Simulation summary

TASK gives H_i defect near the interface of nitrided SiO2 on the (11-20) face of 4H-SiC (0.2 Å into the 4H-SiC from interface 1, bonded to 1 N at charge +1, bonded to 1 Si at charge -1) (remark: one site in one model; the same calculation in HSE06 missed its lab check) a thermodynamic transition level ε(+1/-1) relative to the 4H-SiC valence band maximum of 2.27 eV.